## a-Ga-Zn-O (cation ratio Ga:Zn = 1:5), O atom (bonded to 2 Ga and 2 Zn; 3.27 Å from the defect) at an O vacancy holding one H (charge -1; as H on metal; the missing O was bonded to 1 Ga and 2 Zn; nearest metals Ga at 1.5 Å, Zn at 1.5 Å, Zn at 1.9 Å, Zn at 3.1 Å and Zn at 3.2 Å)
LAK on r2SCAN geometries results
remark: such values missed their lab check; a learned potential made the glass; it may ionize in a larger cell; metals trap two of the electrons, and in HSE06 such forms are almost never as stable as charge +1; the sign means little, as η is near 1
nuclear quadrupole coupling constant C_Q of ¹⁷O: 1.28 MHz

## a-In–Ga–Zn–O with cation ratio In:Ga:Zn = 2:1:1, O atom (bonded to 2 In and 1 Ga; 3.42 Å from the defect) at an O vacancy (charge +2; the missing O was bonded to 2 In, 1 Ga and 1 Zn; nearest metals In at 2.1 Å, Ga at 2.4 Å, In at 2.7 Å, Zn at 2.7 Å and In at 3.5 Å)
LAK on r2SCAN geometries results
remark: such values missed their lab check; a learned potential made the glass
nuclear quadrupole coupling constant C_Q of ¹⁷O: 4.77 MHz

## amorphous In-Ga oxide (In:Ga = 1:5), O atom (bonded to 1 In and 1 Ga at 1.79 to 2.06 Å), defect-free, quenched sample 4
HSE06 on r2SCAN geometries results
remark: such values missed their lab check; a learned potential made the glass
nuclear quadrupole coupling constant C_Q of ¹⁷O: 5.79 MHz

## a-In–Ga–Zn–O with cation ratio In:Ga:Zn = 2:1:2, O atom (bonded to 2 In and 2 Zn; 2.80 Å from the defect) at an O vacancy with one H 3.5 Å away (charge -1; as H on metal; the missing O was bonded to 2 In and 1 Zn; the metals nearest to the vacant site are In at 1.6 Å, Zn at 1.7 Å, Zn at 1.8 Å, In at 3.6 Å and Zn at 4.0 Å)
LAK on r2SCAN geometries results
remark: such values missed their lab check; a learned potential made the glass; metals trap two of the electrons, and in HSE06 such forms are almost never as stable as charge +1
nuclear quadrupole coupling constant C_Q of ¹⁷O: -1.31 MHz